Calculated properties

| Crystal | System | Functional | Remark | E⊥ in the film (normal to the film plane, negative if opposing P) [MV/cm] |
|---|---|---|---|---|
| Au/o-HfO2/Au stack in short circuit ((001)-oriented Pca2_1 film, (111)-oriented metal) | single-domain slab with 8 cation planes, fcc gold strained to fit it, atomically abrupt interfaces, polarization measured from the cubic fluorite structure | PBEsol on r²SCAN+rVV10 geometries | not checked against measurements; an electrode reconstructed | 0.0 |
| shorted AlN thin-film capacitor (wurtzite structure, (0001) orientation) with TiB2(0001) electrodes terminated by titanium | 8-cation-layer film, TiB2 electrodes (AlB2 structure) strained to the film's lattice, monodomain, sharp interfaces | PBEsol in Quantum ESPRESSO on r²SCAN+rVV10 geometries | not checked against measurements | 10.8 |
| shorted parallel-plate capacitor made of (0001)-oriented WZ Al0.75Sc0.25N and (111)-oriented, silicon-terminated NiSi2 electrodes | 8 cation planes thick, ordered alloy with zigzag chains of the rarer cation, fluorite-type NiSi2 strained to fit the film, abrupt single-domain model | r²SCAN+rVV10 | not checked against measurements | -0.4 |
| ferroelectric t-BaTiO3(001) (P4mm) between (001)-oriented gold plates with no voltage across them | 17 cation planes thick, ending in TiO2, fcc Au strained to fit the film, abrupt single-domain model | RPBE on r²SCAN+rVV10 geometries | not checked against measurements; sensitive to the k-mesh; carriers spilled into the film in r2SCAN+rVV10, so barriers and fields reflect a pinned band edge, not the interface | -0.5 |